Computed values

We ran r2SCAN on tellurohauchecornite (Ni9BiTeS8) (remark: the magnetic order is undecided) and found that its largest local moment is 0.43 μ_B, its saturation magnetisation μ_0M_s is 0.00 T, its absolute spin polarisation at the Fermi level is 0.0 % and its FM stabilisation energy against the most favourable competing order is -4 meV per magnetic atom.
When trigonal OsPtBiO6 (#149) is calculated with r2SCAN, the largest local moment is 1.28 μ_B, the saturation magnetisation μ_0M_s is 0.00 T and the FM stabilisation energy against the most favourable competing order is -58 meV per magnetic atom.
When CsCuMn3S4 (Ima2) is calculated with PBE, the largest local moment is 3.64 μ_B, the saturation magnetisation μ_0M_s is 0.00 T and the FM stabilisation energy against the most favourable competing order is -584 meV per magnetic atom.
When tetragonal AgCs2Cl4 (#123) is calculated with HSEsol, the largest local moment is 0.39 μ_B, the saturation magnetisation μ_0M_s is 0.00 T and the FM stabilisation energy against the most favourable competing order is -5 meV per magnetic atom.
When VCl4 (P2/c) is calculated with r2SCAN+rVV10 (remark: the magnetic order is undecided), the largest local moment is 0.93 μ_B, the saturation magnetisation μ_0M_s is 0.10 T and the FM stabilisation energy against the most favourable competing order is 1 meV per magnetic atom.
When monoclinic FeSr2SbO6 (#11) is calculated with r2SCAN+U, the largest local moment is 3.96 μ_B, the saturation magnetisation μ_0M_s is 0.00 T and the FM stabilisation energy against the most favourable competing order is -120 meV per magnetic atom.
We ran r2SCAN+U on monoclinic GaFe2F3 (#5) and found that its largest local moment is 2.83 μ_B, its saturation magnetisation μ_0M_s is 0.00 T and its FM stabilisation energy against the most favourable competing order is -16 meV per magnetic atom.
When tetragonal FeCdI4 (#82) is calculated with r2SCAN+rVV10, the largest local moment is 3.44 μ_B, the saturation magnetisation μ_0M_s is 0.00 T and the FM stabilisation energy against the most favourable competing order is -3 meV per magnetic atom.